Calculated properties

r2SCAN+D4 predicts that Mg2CdZn2S5 [I-4m2] has a mean electron mass of 0.23 electron masses.

DFT-PBEsol predicts that Pd3MgO6 [Cmmm] has a mean electron mass of 1.12 electron masses.